HSE12 gives rhombohedral Ga2Fe3 [#166] (remark: doubtful: the cells may be in different spin or electronic states, so their differences needn't come from the stated change) a magnetic moment of 1.63 μB per atom.
AM05 predicts that monoclinic NiCdPd10 [#12] has a magnetic moment of 0.25 μB per atom.
GGA-PBEsol gives the (010) surface of orthorhombic TiV2O5 [#63] (9.6 Å slab) a magnetic moment of 0.50 μB per atom.
DFT-LDA gives a two-dimensional structure of rhombohedral CrI3 (1 monolayer) a magnetic moment of 0.75 μB per atom.
SCAN gives monoclinic InOsO4 [#14] a magnetic moment of 0.42 μB per atom.
r²SCAN gives the (101) surface of tetragonal FeMn2V3 [#123] (10.8 Å slab) (remark: doubtful) a magnetic moment of 0.25 μB per atom.
GGA-PBEsol gives La6AlCrO2 [Fm-3m] (remark: doubtful: two programs disagree under PBEsol) a magnetic moment of 0.39 μB per atom.
GGA-PBEsol predicts that the (010) surface of orthorhombic Co2Cr [#63] (19.1 Å slab) has a magnetic moment of 0.21 μB per atom.
GGA-PBEsol predicts that the (100) surface of zircon-type CrEuO4 (3.6 Å slab) has a magnetic moment of 1.17 μB per atom.
WC gives the (110) surface of tetragonal PdCo5 [#123] (3.6 Å slab) a magnetic moment of 1.61 μB per atom.
GGA-PBEsol gives a (10-10) thin film of GaCo3Mg2 (ca. 8 Å thick, in the ordered crystal's own setting) a magnetic moment of 0.58 μB per atom.
r²SCAN gives a (010) thin film of Ir5Mn (thickness ~11 Å, Co replacing the outermost Ir atoms) a magnetic moment of 1.14 μB per atom.